compound  symmetry  system  functional  remark  calculated bandgap energy [eV]  experiment
Cd4MgHgBe2Te8  #44  strained +1.2% in shear between [001] and [010]  PBE0  -  2.34  -
HfZrSi2C4  P3m1  +4.5% biaxial strain in the (0001) plane  HSE  -  1.85  -
KLuTe2  #194  -  CAM-B3LYP+SOC  -  4.37  -
ordered Hf0.75Ti0.25O2  #166  under an applied pressure of 12 GPa  HSE  -  3.66  -
SrBi2O6  #162  under an applied pressure of 7.5 GPa  HSE06@PBE  -  2.92  SrBi2O6 (P-31m) at ambient pressure: optical gap 1.93 eV (diffuse reflectance)
Zr5SSe9  P3m1  -2% biaxial strain in the (0001) plane  optB88-vdW  doubtful: the gap is so narrow that the bands may be crossed or inverted  0.06  -
MoSn3S8  P3m1  -  LDA  -  0.00  -
Ca4Pd2Au  #166  -  vdW-DF-C09  -  0.00  -
GaB2As3  P63mc  -0.5% biaxial strain in the (0001) plane  TM  -  0.00  -
C4H7BrINS2  #9  -4.5% uniaxial deformation along [100]  M08-HX  -  5.98  -
Sc3PdNi2  #123  -  LDA  -  0.00  -
hexachlorobenzene (perchlorobenzene)  -  -  r²SCANh  -  4.41  -